the aqueous equilibrium [Mn(H2O)6]²⁺ + C4H4O6²⁻ ⇌ [Mn(C4H4O6)(H2O)3] + 3 H2O (ligand, in any protonation state: L-tartrate) was studied in r2SCAN-D4/SMD//B3LYP-D4 with 12 explicit outer waters (remark: the same calculation in ωB97M-V/SMD missed its lab check; the method's mean absolute error on like measurements is 1.9 log units), where its log10 of the binding constant at 25 °C equals 3.5.
the stepwise complex formation reaction [Cu(H2O)6]²⁺ + F⁻ ⇌ [CuF(H2O)5]⁺ + H2O in aqueous medium was studied in r2SCAN-D4/SMD//B3LYP-D4 with 12 explicit outer waters (remark: the same calculation in ωB97M-V/SMD missed its lab check; the method's mean absolute error on like measurements is 1.9 log units), where its log10 of the binding constant at 25 °C equals 2.8.
Within PBE0-D3(BJ)/SMD//B3LYP-D4 with no outer waters, the binding of C2O4²⁻ to [Cu(H2O)4]⁺ in water to give [Cu(C2O4)(H2O)]⁻ and 3 H2O (ligand, in any protonation state: oxalate) (remark: the same calculation in ωB97M-V/SMD missed its lab check; the method's mean absolute error on like measurements is 8.8 log units) is found to have a log10 of the binding constant at 25 °C of 10.5.
Within LC-ωPBE-D3(BJ)/SMD//B3LYP-D4 with no outer waters, the aqueous equilibrium [Mn(HO2)(H2O)5]²⁺ + HO2⁻ ⇌ [Mn(HO2)2(H2O)4]⁺ + H2O (ligand, in any protonation state: peroxide) (remark: the same calculation in ωB97M-V/SMD missed its lab check; the method's mean absolute error on like measurements is 8.8 log units; spin-contaminated) is found to have a log10 of the binding constant at 25 °C of 18.4.
the replacement of H2O by F⁻ in aqueous [RuF5(H2O)]²⁻ to form [RuF6]³⁻ was studied in LC-ωPBE-D3(BJ)/SMD//B3LYP-D4 with no outer waters (remark: the same calculation in ωB97M-V/SMD missed its lab check; the method's mean absolute error on like measurements is 8.8 log units), where its log10 of the binding constant at 25 °C equals 4.1.
Within ωB97M-V/C-PCM//B3LYP-D4 with no outer waters, the reaction of [Cu(C2H3N3)(H2O)5]²⁺ with C2H3N3 in water to give [Cu(C2H3N3)2(H2O)3]²⁺ and 2 H2O (ligand, in any protonation state: 1,2,4-triazole) (remark: the same calculation in ωB97M-V/SMD missed its lab check) is found to have a log10 of the binding constant at 25 °C of 2.1.
Within PBE0-D3(BJ)/SMD//B3LYP-D4 with 12 explicit outer waters, [Pt(H2O)4]^2+ + C2H3N3 <=> [Pt(C2H3N3)(H2O)3]^2+ + H2O (aqueous) (ligand, in any protonation state: 1,2,4-triazole) (remark: the same calculation in ωB97M-V/SMD missed its lab check; the method's mean absolute error on like measurements is 2.2 log units) is found to have a log10 of the binding constant at 25 °C of 11.5.
the aqueous-phase ligand substitution [Sn(H2O)5]²⁺ + C2H3O2⁻ → [Sn(C2H3O2)(H2O)3]⁺ + 2 H2O (ligand, in any protonation state: acetate) was studied in ωB97M-V/SMD//B3LYP-D4 with 12 explicit outer waters (remark: this method missed its lab check; the method's mean absolute error on like measurements is 1.8 log units), where its log10 of the binding constant at 25 °C equals 1.6 and its standard Gibbs energy of reaction at 25 °C equals -9.2 kJ/mol.